DFT results

At the r2SCAN meta-GGA level, Ta3V3C [Fd-3m] shows a shear modulus of 99 GPa and a Young's modulus of 260 GPa. According to r2SCAN meta-GGA, Mo6O3Br8 [Pm-3m] has a shear modulus of 9 GPa and a Young's modulus of 26 GPa. At the optB86b-vdW level, 2H-molybdenum diselenide shows a density of 6.85 g/cm³ and an energy above competing phases of -267 meV/atom. Experimentally, it has a density of 6.9 g/cm³ (hexagonal, 298 K). At the r2SCAN meta-GGA level, Sc3ZnB4 [Pmmm, orthorhombic] shows a formation energy of -0.75 eV/atom. At the HSE06 hybrid DFT level, majindeite (Mg2Mo3O8) shows a formation energy of -2.26 eV/atom. According to Meep, on r2SCAN, W2Mn3Os [P63/mmc, hexagonal] has a contrast of the mask's dense lines of 91.3 % and a mask's difference in best focus between two pitches of 11.2 nm. According to r2SCAN meta-GGA, Li2B [Cmcm, orthorhombic] has a ratio of the second-greatest to the greatest of the three principal plasma energies of 0.60, a share of sunlight that a flat surface absorbs of 45 %, a transmittance of daylight through a film 10 nm thick of 48 %, a plasmonic quality −ε1/ε2 at 633 nm of 0.81, a reflectance at 633 nm of 58 % and a contrast of the reflectance between polarisations at 633 nm of 42 points. According to r2SCAN meta-GGA, Pb3Sn2 [Cmcm, orthorhombic] has a shear modulus of 11.9 GPa and a Young's modulus of 32.7 GPa. At the r2SCAN meta-GGA level, LiZn3 [Pnma, orthorhombic] shows a formation energy of -0.12 eV/atom. According to r2SCAN meta-GGA, the (100) Mg2MoO4 surface [Fd-3m, cubic] has a surface energy of 1.16 J/m2. According to r2SCAN meta-GGA, CrTiTaO6 [P312, trigonal] has a bulk modulus of 255 GPa. According to r2SCAN+rVV10, WAs2Te2 [R3m, rhombohedral] has an energy above competing phases of 23 meV/atom. According to r2SCAN+rVV10, Ba2HfTe2Se2 [Pbam, orthorhombic] has a volume of 33.9 Å³/atom. According to AMSET (r2SCAN's bands fitted to HSE06's, with spin-orbit coupling), CuScOSe [P4/nmm, tetragonal] (temperature: 600, bands: hse06, carriers: holes, doping: 21) has a Seebeck coefficient with 10²¹ holes per cm³ at 600 K by AMSET of 141 μV/K, a peak power factor with holes at 600 K by AMSET of 75.0 μW/(cm K²), a peak power factor with holes at 600 K by AMSET along the best axis of 114.2 μW/(cm K²), a ratio of the best axis's peak power factor with holes at 600 K by AMSET to the worst axis's at that doping of 79.2 and a peak figure of merit with holes at 600 K for an assumed lattice of 1.30. According to r2SCAN meta-GGA, Cs7GaAs2 [Immm, orthorhombic] has a shear modulus of 1 GPa and a Young's modulus of 4 GPa. At the r2SCAN meta-GGA level, the (100) CsRbZrTe3 surface [P21/c, monoclinic] shows an ionization potential of 2.03 eV. According to r2SCAN meta-GGA, LiMgTa2O4F [P-6c2, hexagonal] has a shear modulus of 98 GPa and a Young's modulus of 242 GPa. At the r2SCAN meta-GGA level, Ba2Pt2Ag [Immm] shows a density of 9.74 g/cm³, an energy above competing phases of 30 meV/atom, a cohesive energy of 4.34 eV/atom and a states at Fermi level of 0.32 per eV per atom. According to r2SCAN meta-GGA, La2InF [P4/nmm, tetragonal] has a volume of 27.6 Å³/atom. According to r2SCAN meta-GGA, ScPtAs [F-43m] has a bulk modulus of 130 GPa. At the HSE06 hybrid DFT level, TiOS [I4/m] (temperature: 300) shows a lattice thermal conductivity along c at 300 K by the Boltzmann equation in HSE06 of 4.96 W/(m K). According to G0W0 from r2SCAN, Cu2BN [P-3m1, trigonal] (start: r²SCAN) has a lifetime of electrons at 2 eV by G0W0 of 10.7 fs, an inelastic mean free path of electrons at 2 eV by G0W0 of 10.0 nm, a lifetime of holes at 2 eV by G0W0 of 19.3 fs, an inelastic mean free path of holes at 2 eV by G0W0 of 2.6 nm and an inelastic mean free path of electrons at 5 eV by G0W0 of 2.7 nm. According to HSE06 hybrid DFT, Si3PON5 [P21, monoclinic] has a computed band gap of 6.33 eV. According to r2SCAN+U, molybdic oxide [P2/c, monoclinic] has a magnetic moment of 0.00 μB/atom.